First-principles data

We ran r²SCAN on Zr(Ge) in zincblende GeSi [#216] and found that its distance between Zr and its nearest neighbor Si in the 0 charge state is 2.52 angstrom and its off-center displacement of Zr (charge state 0) is 0.97 angstrom.